First-principles data

Task: estimate the DD-RSH-CAM result for lanthanum incorporated on the hafnium sublattice in HfZrO4 (HZO) [P-1, triclinic] (ordered alloy).
Answer: nearest-neighbour La–O distance, charge state +1 2.24 Å, magnitude of the La displacement from its lattice site for defect charge +1 0.22 Å, nearest-neighbour La–O distance, charge state -1 2.24 Å and magnitude of the La displacement from its lattice site for defect charge -1 0.12 Å

Task: estimate the hybrid DFT (HSE06) result for lanthanum incorporated on the scandium sublattice in cubic scandium oxide (site 8a, first coordination shell 6 × O, average site–O distance 2.12 Å).
Answer: nearest-neighbour La–O distance, charge state +1 2.33 Å, magnitude of the La displacement from its lattice site for defect charge +1 0.07 Å, nearest-neighbour La–O distance, charge state 0 2.34 Å and magnitude of the La displacement from its lattice site for defect charge 0 0.01 Å